compound & space group & case & functional & remark & result & measured \\
\hline
MoSiO4 & Cmmm & (1 0 0) surface plane, 12.7-Å-thick slab & DFT-LDA & doubtful: it includes the strain energy of another functional's geometry & E_surf 1.50 J m-2 & - \\
rock-salt ZnO & Fm-3m & (001) surface, 19.2 Å film & PW91 & - & ionization potential 5.15 eV & ZnO (P63mc): ionisation energy = 7.92 eV \\
thortveitite-type Cd2As2O7 & C2/m & - & GGA-PBE & - & heat of formation -1.16 eV/atom & - \\
GeSi2N4 & Cc & C_{N} center (site 2 of 4), C doping level: 12.5% & GGA-PBE & - & calculated maximum gap around the Fermi energy 1.781 eV; calculated energy gap between occupied and unoccupied states 0.000 eV & - \\
WMoN2 & P3m1 & neutral Mo vacancy (site 2 of 2), 32-atom cell, from the pure elements & GGA-PBEsol & doubtful: it includes the strain energy of another functional's geometry & formation enthalpy -0.11 eV & - \\
Hf2ZrWC4 (hafnium zirconium tungsten carbide) & C2/m & - & GGA-PBEsol & - & atomic volume 11.7 Å3/atom & - \\
4H(b)-tantalum diselenide & - & - & PBE+D3(BJ) & - & N(E) within ~0.4 eV of EF 0.532 states/eV per atom & - \\
Ga2AlAs2Sb & Cm & - & GGA-PBE & - & separation of the closest pair of atoms 2.486 Å & - \\
ordered Hf0.5Ti0.5Si2 & Amm2 & Ga_{Si} center (site 3 of 4), Ga doping level: 12.5% & r2SCAN+rVV10 & - & N(E) within ~0.4 eV of EF 0.237 states/eV per atom & - \\
InAl2N3 & P3m1 & neutral Al vacancy (site 4 of 4), 48-atom cell, from the pure elements & PET-OMat-S (machine-learned potential) & - & formation enthalpy 7.76 eV & - \\
TaSiAs & P4/nmm & (1 0 0) surface plane, 5.2-Å-thick slab & r2SCAN+rVV10 & - & N(E) within ~0.2 eV of EF 0.771 states/eV per atom & - \\
TaNbC & P3m1 & Cr substituting for Nb, 1 in 9 & SevenNet-l3i5 (machine-learned potential) & - & ΔE_sub 1.52 eV & - \\
IrWO5 & Amm2 & neutral Ir-on-W antisite, 28-atom cell & r2SCAN meta-GGA & - & average nearest-neighbor outward relaxation at the defect site 0.038 Å; maximum change in position of a host atom 0.517 Å & - \\
ordered W0.5Mo0.5S0.5Te1.5 & P3m1 & vanadium dopant on a Mo site, 1 out of 4 & rVV10 & - & lattice parameter a 3.495 Å; unit cell dimension c 13.77 Å; average distance from the dopant site to its 6 nearest neighbors 2.702 Å; relative change in volume per atom -0.202 % & - \\
Si3C & P3m1 & neutral C interstitial, 36-atom cell & GGA-PBEsol & - & N(E) within ~0.4 eV of EF 0.218 states/eV per atom & - \\
intermetallic Au3Ag3Sn2 & Amm2 & neutral V_{Au} center (site 1 of 2), 32 atoms/cell & PBE+D3 & - & N(E) within ~0.4 eV of EF 0.302 states/eV per atom & - \\